DFT results

We ran PBEsol on r2SCAN+rVV10 geometries on a substrate-free HfO2 film with a thickness of 6 cation layers, cut parallel to the (111) plane of the polar Pca21 crystal (polar axis c, 1×2 cell, with 2 × (OH⁻ added on the positive face and H⁺ added on the negative face), doped with 1 Si for Hf per 90 Å² cell, dopants in the outermost cation layer at the polarization's negative face) (remark: the same calculation in r2SCAN+rVV10 missed its lab check) and found that its seg. energy vs. mid-slab position (negative = favourable) is -1.180 eV per Si.